Computed values

DFT-PBEsol gives AuCu2Zn in I-4m2 a B$_{0}$ of 156 GPa.
SevenNet-0 (machine-learned potential) predicts that InGa2AlSb4 in R3m has a B$_{0}$ of 41 GPa.
DFT (LDA) predicts that gold aluminum sulfide (AuAlS$_{2}$) in R$\bar{3}$m has a B$_{0}$ of 92 GPa.
PET-MAD-S 1.6 (machine-learned potential) predicts that KAlS2 in I-4m2 has a B$_{0}$ of 43 GPa.
rVV10 predicts that ordered InSe$_{0.75}$S$_{0.25}$ in R3m has a B$_{0}$ of 29 GPa.
DFT-PBEsol gives potassium copper aluminum selenide (KCuAl$_{2}$Se$_{4}$) in I$\bar{4}$ a B$_{0}$ of 39 GPa.
vdW-DF3-opt1 predicts that cadmium calcium telluride (CdCaTe$_{2}$) in P4/mmm has a B$_{0}$ of 46 GPa.
PET-MAD-S 1.6+D3(BJ) (machine-learned potential) predicts that rubidium gold telluride (RbAu$_{3}$Te$_{2}$) in P$\bar{3}$m1 has a B$_{0}$ of 17 GPa.
EAM (force field) gives Co4Pd5 in I4/mmm a B$_{0}$ of 197 GPa.
DFT-PBEsol predicts that zirconium zinc germanide (ZrZn$_{2}$Ge) in P4/mmm has a B$_{0}$ of 114 GPa.
MACE-MPA-0 (machine-learned potential) gives calcium gallium oxide (Ca$_{3}$GaO) in Pm$\bar{3}$m a B$_{0}$ of 53 GPa.
Measurements on Au (Fm-3m) find a bulk modulus of 171 GPa (isothermal). DFT (LDA) predicts that fcc Au has a B$_{0}$ of 196 GPa.
PET-OMAD-S+D3(BJ) (machine-learned potential) gives InGa$_{5}$Te$_{3}$Se$_{3}$ in Cm a B$_{0}$ of 31 GPa.
DFT-PBEsol predicts that the Sc-Pt-Ga compound ScPt$_{2}$Ga in P4/mmm has a B$_{0}$ of 170 GPa.
PET-OMat-S (machine-learned potential) gives the Au-Ag-Cu-Zn compound AuAgCuZn in F$\bar{4}$3m a B$_{0}$ of 112 GPa.
PET-OMat-S (machine-learned potential) gives TaV2C3 in P4/nmm a B$_{0}$ of 282 GPa.
DFT (LDA) predicts that half-Heusler LiCaP has a B$_{0}$ of 47 GPa.
DFT-HSE06 predicts that the Hf-Pt-Au compound HfPtAu$_{2}$ in P4/mmm has a B$_{0}$ of 173 GPa.
DFT-HSE06 predicts that HfAsP in P4/nmm has a B$_{0}$ of 133 GPa.
DFT-PBEsol gives the Pd-Cu-Sn compound PdCu$_{4}$Sn in F$\bar{4}$3m a B$_{0}$ of 146 GPa.
DFT (LDA) gives the Ti-Fe-Ir-Zn compound TiFeIrZn in F$\bar{4}$3m a B$_{0}$ of 236 GPa.
PET-OMat-S (machine-learned potential) gives the Sr-Co-Zn compound SrCoZn$_{6}$ in P4/mmm a B$_{0}$ of 58 GPa.
PET-OMat-S (machine-learned potential) gives Cd6ZnS7 in R3m a B$_{0}$ of 55 GPa.
SG4 gives KGeH3 in P21/m a B$_{0}$ of 12 GPa.